Calculated properties

| Formula | Symmetry | Method | Result |
|---|---|---|---|
| Ca6 Cl1 N1 Sn2 | Fm-3m, #225 | HSE06 | calculated direct band gap 0.52 eV |
| Mg6 O8 Pd1 | Fm-3m, #225 | HSE06 | calculated direct band gap 4.13 eV; D_calc 4.23 g/cm^3; energy relative to competing phases -15 meV atom⁻¹ |